DFT results

Formula & Functional & Remark & Valence offset (film less substrate) [eV] & Conduction offset (film less substrate) [eV] \\
\hline
cubic ZnSe(111)A covered by rhombohedral KHoS₂(0001), coincidence cell 2 & r2SCAN+rVV10 with HSE06 band edges & 4f levels left out & 1.49 & 2.33 \\
cubic MgTe₂(110) covered by tetragonal Ga₂AsP(100) [zincblende (110)] & r2SCAN+rVV10 with HSE06 band edges & - & 0.609 & 0.626 \\
cubic PbS(110) covered by tetragonal CuGaSe₂(101) & r2SCAN+rVV10 with HSE06 band edges & - & 0.0695 & 0.990 \\
cubic KCl(100) covered by rhombohedral Ga₃PO₇(11-20) & r2SCAN+rVV10 with HSE06 band edges & - & 0.162 & -0.965 \\